Calculated properties

r2SCAN+U run on AgFeO2 (space group C2/c) finished: shear modulus = 43.5 GPa, Young's modulus = 119 GPa, Poisson ratio = 0.36, density = 6.60 g/cm³, hydrostatic bulk modulus = 144 GPa, universal anisotropy index = 4.2 [experiment: AgFeO2 (delafossite, R-3m): density 6.39 g/cm³ (single crystal, Berman balance in toluene)]
r²SCAN run on Sc4MgRhIr2 (space group R-3m) finished: nearest neighbours (Sc–Rh) = 2.73 Å, nearest neighbours (Sc–Ir) = 2.78 Å, nearest neighbours (Sc–Mg) = 2.87 Å
r2SCAN shifted to the HSE06 gap run on hilgardite-type Ca2B5O9Br finished: refractive index at long wavelengths = 1.65, electronic permittivity = 2.71, refractive index at 589 nm = 1.66, birefringence at long wavelengths = 0.009, birefringence at 589 nm = 0.009, Abbe number = 66
r²SCAN run on Ca2NiAl4Sn2 (space group I4/mmm) finished: mean Bader basin volume (Ca) = 14.7 Å³, mean Bader basin volume (Ni) = 28.9 Å³, mean Bader basin volume (Al) = 12.1 Å³, mean Bader basin volume (Sn) = 41.5 Å³
r²SCAN run on monazite-type CaSO4 (space group P21/c) finished: elastic constant (C11) = 148 GPa, elastic constant (C12) = 43.0 GPa, elastic constant (C13) = 55.0 GPa, elastic constant (C22) = 139 GPa, elastic constant (C23) = 51.8 GPa, elastic constant (C33) = 111 GPa
r2SCAN+rVV10 run on BaHfAs2 (space group P63/mmc) finished: bulk modulus = 72 GPa
r2SCAN+rVV10 run on Rb4Ce3HfSe8 (space group R-3m) finished: electrons per atom (filled shells, Rb 4p) = 6.0, band centre from the Fermi level (filled shells, Rb 4p) = -12.77 eV, electrons per atom (filled shells, Ce 5d) = 1.8, electrons per atom (filled shells, Ce 4f) = 1.3, band centre from the Fermi level (filled shells, Ce 4f) = -0.96 eV, electrons per atom (filled shells, Hf 5d) = 2.6
r²SCAN run on La2Pt4AgSb3 (space group P-4m2) finished: mean Bader charge (La) = 1.68 e, mean Bader charge (Pt) = -1.05 e, mean Bader charge (Ag) = -0.03 e, mean Bader charge (Sb) = 0.30 e